DFT results

compound  symmetry  functional  magnetic moment [μB/atom]
Fe5Pt  No. 65  PBE  2.31